Calculated properties

According to rigid-ion Morse (force field), BaSr3Sn4O12 (Pmm2) has a volume of 13.6 Å³/atom.